{"compound": "transition state of the gas-phase oxidative addition Rh(MeCp) + NH3 → RhH(MeCp)(NH2)", "system": "via the spin-singlet route", "method": "ωB97X-D3(BJ)", "N-H distance (breaking bond) [Å]": 1.38, "N-H Mayer bond order (breaking bond)": 0.46, "bond-forming Rh···N distance [Å]": 2.03, "Mayer bond order (MBO) of the Rh–N bond being formed": 0.52, "bond-forming Rh···H distance [Å]": 1.61, "Mayer bond order (MBO) of the Rh–H bond being formed": 0.54}